At the r²SCAN+rVV10 level, the etch step (*NH)2(*O)Si(OH) + HCl(g) → (*NH)2SiCl(OH) + *OH (HCl breaking the Si-O back bond) on amorphous Si₂N₂O surface bearing 1.7 NH₂ groups, 3.4 OH groups and 3.4 NH groups per square nanometer (site: Si, initial bonds: O 1.62 Å, O 1.66 Å, N 1.70 Å, N 1.73 Å, bond broken: 1.66 Å, cell area: 1.18 nm²) (remark: its edge-sharing tetrahedra may be unusually reactive; one patch of a glass that a learned potential made; one site of one small amorphous model; the surface is metastable, as it has a lower form) shows a product Si-Cl bond length (new bond) of 2.06 Å and a product O-H bond length (new bond) of 0.97 Å.
At the r²SCAN+rVV10 level, the etch step (*GeH)(*Si)2SiH + HCl(g) → (*Si)2SiHCl + *GeH2 (HCl breaking the Si-Ge dimer bond) on (2×1)-reconstructed Si₀.₅Ge₀.₅(100) surface with each dimer atom terminated by one hydrogen atom (Si site, nearest neighbors before the step: H 1.49 Å, Si 2.35 Å, Si 2.36 Å, Ge 2.46 Å, bond broken: 2.46 Å, cell area: 1.22 nm²) (remark: one random arrangement of the alloy) shows a product Si-Cl bond length (new bond) of 2.07 Å and a product Ge-H bond length (new bond) of 1.53 Å.